With DFT (r2SCAN), we obtain for Sm2Zr2O5SeS (I4mm, #107) a formation energy of -3.33 eV per atom. Calculations on MgRe2N4 (P-3m1) with DFT (r2SCAN) yield a formation energy of -0.27 eV per atom.